Computed values

[DFT-r2SCAN] amorphous indium-gallium oxide (3:1 In:Ga), O atom (bonded to 3 In; 3.08 Å from the defect) at interstitial H (charge -1; as a hydroxyl; nearest metals Ga at 2.5 Å, In at 2.6 Å, In at 2.9 Å, Ga at 3.0 Å and In at 3.1 Å) (remark: not checked against measurements; a learned potential made the glass; metals trap two of the electrons, and in HSE06 such forms are almost never as stable as charge +1; without the cell's charged background, about 0.2 eV higher per unit of positive charge; with the core hole its sign may differ): initial-state O 1s binding-energy shift (relative to its element's mean in the defect-free film) = -0.06 eV, initial-state O 1s binding-energy shift (relative to the same atom without the defect) = -0.07 eV
[HISS] interstitial H in amorphous In-Ga-Zn oxide (In:Ga:Zn = 3:1:2), 168-atom sample no. 1 (remark: a learned potential made the glass; the activation energy is too high, to judge by measurements): long-range migration barrier from the deepest site (charge +1) = 1.08 eV